Calculated properties

crystal & space group & system & theory & remark & result \\
\hline
β-TiCu4 & - & (001) facet, 19.2 Å thick layer & HSE06 & - & density of states within about 0.2 eV of the Fermi energy 0.356 states/eV per atom \\
Ti3In & Fm-3m & - & HISS & - & magnetic moment 0.56 Bohr magnetons per atom \\
Ni9Ag2AuC3 & P-3m1 & - & SevenNet-0 (machine-learned potential) & - & transverse sound velocity vt of the polycrystalline aggregate 1.823 km/s; elastic Debye temperature θD 274.2 K \\
YZr4Ru5 & P4/mmm & (110) facet, 9.2 Å thick layer & vdW-DF2 & doubtful: it includes the strain energy of another functional's geometry & surface energy γ 1.80 J/m2 \\
Ru3OsP2O10 & C2/m & - & PBEsol+DMFT & - & calculated bandgap 0.00 eV \\
Y6RuI10 & P-1 & neutral O interstitial, 34-atom simulation cell & CAM-B3LYP & doubtful & calculated max. energy gap near EF 3.164 eV \\
GeSb2Te4 & R3m & Ge-site Ti, on 1 of 7 sublattice sites & r²SCAN+rVV10 & - & a 4.225 angstrom; unit cell dimension c 42.68 angstrom; average nearest-neighbor distance at the 3-coordinate dopant site 2.837 angstrom; per-atom volume change ΔV/V0 -0.517 % \\
Y8P4Se3 & C2/m & neutral vacancy on the P sublattice (site 2 of 3), 30-atom supercell, referenced to the pure elements & LDA & doubtful: it includes the strain energy of another functional's geometry & energy of formation 4.44 eV \\